Computed values

formula & space group & theory & result \\
\hline
ordered Cs$_{0.5}$Rb$_{0.5}$SH & Pm, monoclinic & r2SCAN+rVV10 & nearest neighbours (H–S) 1.35 Å; nearest neighbours (Cs–S) 3.45 Å; nearest neighbours (Rb–S) 3.50 Å \\
CaMg$_{2}$Au$_{4}$ & I4/mmm, tetragonal & DFT-r2SCAN & nearest neighbours (Mg–Mg) 2.80 Å; nearest neighbours (Au–Au) 2.81 Å; nearest neighbours (Ca–Au) 2.97 Å \\
C$_{16}$H$_{13}$Br$_{2}$ClN$_{2}$O$_{3}$ & P2$_{1}$, monoclinic & r2SCAN+rVV10 & nearest neighbours (C–Br) 1.90 Å \\
Mo3Zn3C & Fd-3m & DFT-r2SCAN & nearest neighbours (Mo–C) 2.13 Å; nearest neighbours (Zn–Zn) 2.46 Å \\